[r2SCAN+rVV10] Y8GaTe4Se3 in R-3m: states at Fermi level with spin-orbit coupling = 0.29 per eV per atom
[r2SCAN meta-GGA] tetragonal La₂IrAu₃Ge₄ in P4mm, tetragonal: states at Fermi level with spin-orbit coupling = 0.34 per eV per atom